First-principles data

Q: What does r²SCAN give for an O atom (bonded to 1 In and 2 Zn; 2.68 Å from the defect) at an O vacancy holding two H (charge 0; as two H on metals; the missing O was bonded to 1 In, 1 Ga and 1 Zn; nearest metals Ga at 1.7 Å, Zn at 1.8 Å, In at 2.7 Å, Zn at 2.8 Å and In at 3.5 Å) in low-density amorphous InGaZnO4 (5.24 g/cm³) (remark: such values missed their lab check; a learned potential made the glass)?
A: The ¹⁷O QCC (C_Q) is 4.95 MHz and the η (EFG) is 0.48.

Task: estimate the scalar-relativistic Hartree-Fock result for a pair of neutral Cr and Rb atoms in vacuum (lowest electronic state found, head-on collision, vs. center-of-mass energy) (remark: not checked against measurements).
Answer: closest-approach distance at 1000 eV 0.572 Å and closest-approach distance at 3000 eV 0.3932 Å

Q: What does PBE0-D3(BJ)//ωB97X-D3(BJ) give for AuCl⁻ formation from gaseous AuCl(C2H4) by electron-induced dipolar dissociation with loss of C2H4⁺ (remark: not checked against measurements)?
A: The thermochemical threshold Eth(0 K) is 10.27 eV.

Q: What does r²SCAN give for a-InGaZnO (In:Ga:Zn = 4:1:1) with one O atom replaced by N (3-fold O site, pre-defect bonds to In of 2.08/2.12/2.13 Å) (remark: a learned potential made the glass; not checked against measurements, and a related check on crystals missed; the RPA puts such levels lower in energy; one site in one model; in a larger cell the conduction band may take its electrons)?
A: The (-/+) thermodynamic transition level below the conduction band edge is -0.04 eV.

Task: estimate the HSE06 on r²SCAN geometries result for a Ga atom (bonded to 4 O; 3.32 Å from the defect) at interstitial H (charge -1; as H on metal; nearest metals Zn at 1.6 Å, Zn at 1.8 Å, Zn at 2.8 Å, Zn at 3.2 Å and Ga at 3.3 Å) in amorphous Ga-Zn oxide (Ga:Zn = 1:2) (remark: such values missed their lab check; a learned potential made the glass; usually not the lowest form at this charge; includes a lasting rearrangement of the glass).
Answer: ⁷¹Ga C_Q 24.1 MHz

Q: What does r²SCAN+rVV10 give for the etch reaction 1/2 Ga2O3(s) + 3 HCl(g) + PMe3(g) → GaCl3(PMe3)(g) + 1.5 H2O(g) of bulk crystalline Ga2O3 (space group C2/m)?
A: The energy of the overall reaction per atom removed is -1.63 eV.

Task: estimate the B2GP-PLYP-D3(BJ)//ωB97X-D3(BJ) result for OH⁻ formation from gaseous Mo(OH)3 by electron-induced ion-pair dissociation, leaving Mo(OH)2⁺ (remark: not checked against measurements).
Answer: thermochemical threshold Eth(0 K) 9.69 eV

Task: estimate the HSE06 ΔSCF result for an O atom (bonded to 4 Hf at 2.03 to 2.35 Å; 3.8 Å into the amorphous HfO2 from the interface) in a stack of HfO2/Si(001) stack (remark: atoms' shifts narrowly missed their lab check; one small model of the interface).
Answer: O 1s CLS vs. mean BE inside a-HfO2 0.07 eV

Q: What does harmonic transition-state theory on r²SCAN+rVV10//rev-vdW-DF2 give for the reaction Ru(chd)(CO)3* → Ru(CO)3* + chd* on Ru(0001) (chd: 1,3-cyclohexadiene) (remark: the same calculation in rev-vdW-DF2 missed its lab check on barriers; only an estimate, as no saddle converged)?
A: The log10 of the rate constant of the forward reaction in s⁻¹ at 200 °C is -2.0, the log10 of the rate constant of the forward reaction in s⁻¹ at 300 °C is 0.8, the log10 of the rate constant of the forward reaction in s⁻¹ at 400 °C is 2.7, the 300 °C reverse rate constant per site at unit coverages, log10(k/s⁻¹) is -6.5 and the log10 of the reaction probability per gas-surface collision at 300 °C is 0.0.

Task: estimate the transition-state theory on ωB97M-V//r²SCAN+rVV10 result for the ligand transfer O* + SOCl2 → O-SOCl* + Cl*, which hands Cl to a top Y atom (originally bonded to 5 O) on clean (111) surface of bixbyite Y2O3 (1.94 nm² surface cell) (remark: not checked against measurements; a lower path may exist).
Answer: lg(r/s⁻¹) per free surface site at 350 °C, starting from the gas at a pressure of 1 Torr 4.5, log10 of the surface reaction rate constant in s⁻¹ at 150 °C, from the adsorbed state 4.8, log10 of the surface reaction rate constant in s⁻¹ at 250 °C, from the adsorbed state 6.2 and log10 of the surface reaction rate constant in s⁻¹ at 350 °C, from the adsorbed state 7.2

Q: What does HSE06 give for interstitial O in 4H-SiC (space group P63mc) (4H polytype, charge +1, spin 1/2, about Cs symmetry, nucleus: O with 1 C at 1.39 Å and 2 Si at 1.76 Å, part of the defect, 1.39 Å from the atom with the most spin)?
A: The principal component of A(¹⁷O) with the smallest absolute value is 6.17 MHz, the ¹⁷O A-tensor eigenvalue of intermediate magnitude is 7.18 MHz, the principal component of A(¹⁷O) with the largest absolute value is -23.7 MHz and the core contribution to the ¹⁷O Fermi contact term is 6.33 MHz.

Q: What does PBEsol on r²SCAN geometries give for Li-for-Ru substitution in amorphous Ru50Ta50 (averaged over sites) (remark: not checked against measurements; a learned potential made the glass; only 2 sites gave a value)?
A: The E_sub (vs. bulk Li and bulk Ru) is 0.87 eV.

Task: estimate the LAK result for TiCuSi (space group Pnma) (structure optimized with r2SCAN, axes chosen so that c > a > b).
Answer: ⟨vF⟩ 2.76 ×10⁵ m/s

Task: estimate the HSE06 on r²SCAN geometries result for an O atom (bonded to 4 Zn; 2.90 Å from the defect) at interstitial H (charge +1; as a hydroxyl; nearest metals Zn at 2.4 Å, Zn at 2.6 Å, Zn at 2.6 Å, In at 2.7 Å and Zn at 2.8 Å) in In-Zn-O in the amorphous phase (In:Zn at. ratio 1:2) (remark: such values missed their lab check; a learned potential made the glass).
Answer: ¹⁷O QCC (C_Q) 2.45 MHz

Q: What does PBEsol ΔSCF on HSE06 geometries give for an Al atom (bonded to 4 O at 1.71 to 1.85 Å; 4.4 Å into the amorphous Al2O3 from the interface) in a stack of Al2O3-covered, indium-terminated InAs(001) (remark: atoms' shifts narrowly missed their lab check; one small model of the interface; the frozen core made Al's shifts 12% off in test molecules)?
A: The Al 2p CLS vs. mean BE inside a-Al2O3 is 0.37 eV, the initial-state Al 2p CLS (vs. a-Al2O3 interior average) is 0.36 eV and the core-hole screening contribution to the Al 2p shift with respect to the average line in the interior of the amorphous Al2O3 is 0.01 eV.

Task: estimate the r²SCAN ΔSCF on r²SCAN+rVV10 geometries result for a surface Ni atom (bonded to 6 Al and 4 Ni, and to Cl of the adsorbate; 0.2 Å below the adsorbate-free surface's top heavy atom; one of 2 alike) beside reacted MoOCl4 (split into Cl3MoO (on Al and Ni) and Cl (on Al and Ni)) on clean NiAl(110) (1.08 nm⁻² coverage) (remark: its lab check passed, but had no case like this; other products may be lower).
Answer: Ni 2p3/2 core-level binding energy (CLBE, Fermi-level reference, aligned to one measured peak) 852.44 eV, Ni 2p3/2 binding energy shift relative to the substrate peak -0.44 eV, initial-state component of the Ni 2p3/2 binding energy shift with respect to the substrate line -0.53 eV and final-state term of ΔEB(Ni 2p3/2) relative to the substrate peak 0.09 eV

Q: What does RPBE on rescaled rev-vdW-DF2 geometries give for P in place of one W atom 2.2 Å below the W(110) surface (remark: the same calculation in rev-vdW-DF2 missed its lab check on pure metals)?
A: The substitutional impurity formation energy (μ_P set by gaseous PH3 minus 3/2 H2, μ_W by bulk solid W) is 1.67 eV and the segregation energy E_seg with respect to the same type of site at a depth of 4.4 Å (negative if this site is favoured) is 0.19 eV.

Task: estimate the harmonic transition-state theory on RPBE//rev-vdW-DF2 result for the reaction Ru(CH3C(O)CC(CH3)O)(acac)(CO)2* → Ru(acac)(CO)2* + CH3C(O)CC(CH3)O* on Al-terminated RuAl(100) (acac: acetylacetonate) (remark: the barrier may be too low, as DFT didn't follow the whole path).
Answer: 300 °C reverse rate constant per site at unit coverages, log10(k/s⁻¹) -2.1

Q: What does ωB97M-V/SMD//B3LYP-D4 give for Hf-N scission by HCl at an oxidized Hf nitride surface (aqueous, cluster model Hf(OH)3-NHHf(OH)3) (3 additional explicit water molecules, 1 M preassociated etchant, incoming ligand binds to the metal first) (remark: this method missed its lab check; includes the metal's uptake of water; the metal may hold too few waters; forms with a further bridge, which can be much lower, were left out)?
A: The Gibbs free energy of the reactant complex relative to the separated reactants at 25 °C is -192.4 kJ/mol, the activation free energy from the separated reactants to the first transition state (Hf–Cl bond formation) at 25 °C is -170.4 kJ/mol, the ΔG of the intermediate vs. separated reactants (bond intact, new ligand other than H2O on the metal, 25 °C) is -219.4 kJ/mol, the relative free energy of TS2 at 25 °C (Hf-N cleavage, separated reactants taken as zero) is -156.8 kJ/mol and the Gibbs free energy of the product complex relative to the separated reactants at 25 °C is -242.9 kJ/mol.

Q: What does PBEsol give for KNbO3 crystallized in a perovskite lattice (epitaxial (001) film, in-plane biaxial strain of +2%, orthorhombic Amm2, pseudocubic a ≤ b) (remark: not checked against measurements)?
A: The length of lattice vector a is 4.085 Å, the lattice parameter b is 4.085 Å, the unit cell parameter c is 3.933 Å, the V/f.u. is 65.63 Å3 and the average M–X–M angle between connected octahedra is 170.2 °.

Task: estimate the r²SCAN with HSE06 band edges result for the point defect Al(Sr) in cubic SrTiO3 (space group Pm-3m) (best-case growth conditions for incorporation, μ_Al = -1.8 eV and μ_Sr = -2.83 eV with the elemental standard states as zero) (remark: not checked against measurements).
Answer: E_form at the VBM (q = +1) -1.22 eV and formation energy with the Fermi level at midgap 0.44 eV

Task: estimate the RPA@PBEsol//r²SCAN+rVV10 result for SiCl4 adsorption on Ge(100)-2×1 with a single Cl on each atom of every dimer (not dissociated, surface concentration 0.78E14 cm-2) (remark: not checked against measurements).
Answer: E_ads (negative for stable adsorption) -0.23 eV

Q: What does r²SCAN give for TiAl3 (space group I4/mmm) (Al3Ti-type structure)?
A: The Bader charge of Ti (on the site beside 12 Al) is 0.86 e and the Bader charge of Al (on the site beside 4 Ti and 8 Al) is -0.26 e.

Task: estimate the r²SCAN+rVV10 with PBEsol's Born charges and ε∞ result for a perovskite SrTiO3 supercell of 4 formula units with 2 Ti replaced by Ta and 1 Sr removed (lowest-energy configuration found, zero stress, space group C2, pseudocubic axes a ≤ b ≤ c, single-domain response at 0 K and constant strain) (remark: this method missed its lab check; a very soft mode makes the permittivity uncertain along one axis; the cell is polar, so this may be a frozen ferroelectric's response; its symmetry isn't settled; omits the quantum motion that keeps real SrTiO3 non-polar).
Answer: orientationally averaged static dielectric constant 261, static k-value in the a direction 382, b-axis static dielectric constant 184 and c-axis static κ 216

Task: estimate the a collision-limit estimate on PBE0-D3(BJ) result for the gas-phase reaction FeBr2 → FeBr + Br (remark: not checked against measurements; a ground state's spin is unsure).
Answer: upper bound on log10(k∞/s⁻¹) at 200 °C -28.6, upper bound on log10(k∞/s⁻¹) at 300 °C -20.7 and upper bound on log10(k∞/s⁻¹) at 400 °C -15.2

Q: What does transition-state theory on RPBE//r²SCAN+rVV10 give for the etch step (*O)SiF3 + HF(g) → *OH + SiF4(g) (HF breaking the last Si-O back bond; once the site has reacted with 2 HF) on amorphous SiO2 with an OH coverage of 4.1 nm⁻² (Si site, starting bonds (Å): F 1.57, F 1.57, F 1.57, O 1.59, cell 1.45 nm²) (remark: r2SCAN+rVV10 missed its lab check on barriers; one patch of a glass that a learned potential made; one site of one small amorphous model; the surface is metastable, as it has a lower form)?
A: The lg(r/s⁻¹) per free surface site at 250 °C, starting from the gas at a pressure of 1 Torr is -8.5, the lg(r/s⁻¹) per free surface site at 600 °C, starting from the gas at a pressure of 1 Torr is -4.2, the log10 of the surface reaction rate constant in s⁻¹ at 25 °C, from the adsorbed state is -12.6, the log10 of the surface reaction rate constant in s⁻¹ at 250 °C, from the adsorbed state is -1.9 and the log10 of the surface reaction rate constant in s⁻¹ at 600 °C, from the adsorbed state is 3.8.

Q: What does r²SCAN+rVV10 with HSE06 band edges give for the point defect Mo(In) in InP (best-case growth conditions for incorporation, μ_Mo = -0.74 eV and μ_In = 0 eV with the elemental standard states as zero) (remark: not checked against measurements)?
A: The E_form at the VBM (q = +3) is 2.40 eV, the E_form at the VBM (q = +1) is 1.78 eV, the E_form at the VBM (q = 0) is 2.84 eV, the E_form at the VBM (q = -1) is 4.25 eV and the formation energy with the Fermi level at midgap is 2.49 eV.

Q: What does rev-vdW-DF2 give for ZrBr3 (space group P63/mcm) (remark: not checked against measurements; has imaginary modes; open d shells are described poorly without a U)?
A: The ΔEf (from solid Zr and Br₂ gas) is -1.64 eV atom⁻¹.

Task: estimate the RPBE//rev-vdW-DF2 result for CH3NCN adsorbed on Si-terminated CoSi2(111) (remark: the same calculation in rev-vdW-DF2 missed its lab check).
Answer: energy of formation from CH4(g), NH3(g) and H2(g) 4.26 eV

Q: What does harmonic transition-state theory on optB88-vdW//rev-vdW-DF2 give for CHC* → C2* + H* on the Si-terminated (10-11) surface of hexagonal MoSi2 (remark: the same calculation in rev-vdW-DF2 missed its lab check on barriers; the barrier may be too low, as DFT didn't follow the whole path)?
A: The log10 of the rate constant of the forward reaction in s⁻¹ at 200 °C is -3.8, the log10 of the rate constant of the forward reaction in s⁻¹ at 300 °C is -0.8, the log10 of the rate constant of the forward reaction in s⁻¹ at 400 °C is 1.4 and the 300 °C reverse rate constant per site at unit coverages, log10(k/s⁻¹) is 6.6.

Q: What does r²SCAN+rVV10 give for single Pd atom on freestanding pristine monolayer 1H-WSe2 (at its final position after adsorption) (remark: this method missed its lab check)?
A: The perpendicular distance from the mid-plane of the sheet is 2.93 Å.

Q: What does r²SCAN+rVV10 give for polar orthorhombic (Pca21) Hf0.5Zr0.5O2 with Ce on 6.25% of the cation sites ((111) film, biaxial strain ε = +1%, one quasi-random cation arrangement in a Hf15Zr15Ce2O64 cell)?
A: The crystallographic density is 8.068 g/cm^3 and the effective polar phonon frequency is 291 cm^-1.